Computed values

Compound & Symmetry & Case & Method & Remark & Result \\
\hline
Mg₃WO₆ & R-3 & - & r2SCAN & - & heat of formation -2.79 eV/atom \\
Fe₆PtNi & P4/mmm & - & PBEsol & doubtful & cell parameter along the c axis 6.166 Å \\
Mg₂STe & P3m1 & +1% equibiaxial strain in (0001) & PBEsol & - & volume per atom 27.8 A^3/atom \\
magnesium tin nitride & R3m & +3% strain applied along the [0001] axis & revPBE+D3(BJ) & - & volume per atom 14.3 A^3/atom \\
Zn₄TeSe₃ & R3m & - & HSEsol & - & calculated energy band gap 1.43 eV \\
cubic indium phosphide & F-43m & -2.25% strain applied along the [110] axis & GFN1-xTB (tight binding) & - & softest optical mode frequency at q = 0 (negative if unstable) 334.8 cm⁻¹ \\
PbGeMoO₆ & P312 & - & PBE & - & D_calc 6.280 g/cc; average nearest-neighbour interatomic distance 1.999 Å; a-axis length 5.172 Å; cell parameter along the c axis 5.385 Å; average of the 6 shortest interatomic distances from the Pb site 2.579 Å \\
rocksalt titanium nitride & - & +0.5% strain applied along the [111] axis & LDA & - & density of electronic states g(E) within roughly 0.2 eV on either side of the Fermi level 0.423 states/eV per atom; ⟨v_F⟩ 7.025 10⁵ m/s \\
SiGeO4 & Pnc2 & - & PBE & - & volume per atom 8.7 A^3/atom \\
iron(II) selenate & Cmcm & - & MACE-MPA-0 (machine-learned potential) & not the ground state; doubtful: it relaxed to a cell whose proportions differ from the given one's by over 8%; without LO-TO splitting & highest optical phonon frequency at Γ 790 cm⁻¹ \\
HfZrO₃S & Pmm2 & - & vdW-DF-C09 & - & calculated direct band gap 1.385 eV \\
LiCo₆Ge₃Si₃ & P-6m2 & at 3 gigapascals & MACE-MPA-0 (machine-learned potential) & - & volume per atom 12.2 A^3/atom \\